{"formula": "shorted capacitor of wurtzite Al0.67Sc0.33N (0001) on Al(111) and under Ru(0001)", "case": "8 cation planes thick, ordered alloy with zigzag chains of the rarer cation, fcc Al and hcp Ru strained to fit the film, abrupt single-domain model, polarized toward the top interface, planes counted from the interface that the polarization points away from", "xc": "r²SCAN+rVV10", "remark": "not checked against measurements; an electrode reconstructed", "density of states at the Fermi level in cation plane 7 [per eV per cation]": 0.014, "density of states at the Fermi level in cation plane 8 [per eV per cation]": 0.055}